Calculations on oxygen solute at the Σ3[1-10](112) symmetrical tilt grain boundary in body-centered cubic tantalum (site of lowest segregation energy, one solute atom per 0.80 nm²) with r2SCAN yield a minimum O-Ta distance from the solute of 2.07 Å, a Bader charge of the O solute of -1.43 e and a V_Voronoi of the O solute of 10.4 Å3.